Calculated properties

DFT-r2SCAN predicts that an Ir<sub>3</sub>Se<sub>8</sub>(11-20) slab [No. 148] (top layer a half layer of IrSe<sub>2</sub>, then Se) has a surface energy σ of 0.77 J/m^2. DFT-r2SCAN gives a tetragonal Sr<sub>2</sub>ZnMoO<sub>6</sub>(112) slab (top layer 2 O, then O) a surface energy σ of 0.97 J/m^2. DFT-r2SCAN predicts that a CaTi<sub>2</sub>O<sub>5</sub>(111) slab [No. 55] (top layer Ca, then 2 O) has a surface energy σ of 1.08 J/m^2. DFT-r2SCAN gives the (10-10) surface of LaYPd2As2 [P-3m1] (ending in PdAs over LaY) a surface energy σ of 1.25 J/m^2. DFT-r2SCAN gives the (100) surface of BaMgSi [Pnma] (ending in Ba over Mg) (remark: The ionisation energy lies outside the usual range, so it may be wrong) a surface energy σ of 0.68 J/m^2. DFT-r2SCAN predicts that a SrAl<sub>2</sub>Ge<sub>2</sub>(10-11) slab [No. 164] (top layer Al, then Ge) has a surface energy σ of 0.58 J/m^2. DFT-r2SCAN gives an YIrO<sub>4</sub>(100) slab [No. 14] (top layer O, then Y, O and IrO) a surface energy σ of 1.11 J/m^2. DFT-r2SCAN predicts that a Ru<sub>2</sub>O<sub>5</sub>(001) slab [No. 15] (top layer O, then O) has a surface energy σ of 1.43 J/m^2. DFT-r2SCAN predicts that a SrIrIn<sub>6</sub>(011) slab [No. 51] (top layer Sr (out of SrIn<sub>2</sub>), then In, In, 2 In (out of SrIn<sub>2</sub>) and Ir) has a surface energy σ of 0.70 J/m^2. DFT-r2SCAN predicts that a SmTiO<sub>3</sub>Cl(100) slab [No. 12] (top layer O, then TiCl) has a surface energy σ of 0.59 J/m^2. DFT-r2SCAN predicts that a Zr<sub>5</sub>CN<sub>4</sub>(10-110) slab [No. 166] (top layer Zr<sub>5</sub>CN<sub>4</sub>, then Zr<sub>5</sub>CN<sub>4</sub>) has a surface energy σ of 1.61 J/m^2. DFT-r2SCAN predicts that a PbTaS<sub>2</sub>(10-10) slab [No. 194] (top layer Ta, then Pb<sub>2</sub>S<sub>4</sub>) has a surface energy σ of 0.99 J/m^2.